[HSE06 hybrid DFT] K4SiCN4 in C2/m: volume per atom = 20 A^3/atom
[PET-OMAD-S (machine-learned potential)] Ti2NbAl2 in Amm2 (remark: without LO-TO splitting): top zone-centre optical mode = 293 cm-1
[DFT-LDA] ScPtNiCu in Pmmm: electronic DOS in a window of about ±0.2 eV centered on the Fermi energy = 0.230 states/eV per atom, mean carrier speed at the Fermi energy = 3.693 10⁵ m/s
[PBEsol+DMFT] NiPt5Fe2 in I4/mmm: largest local d moment surviving at long times in the paramagnet = 2.865 μB, largest instantaneous d-shell moment m_inst = 3.015 μB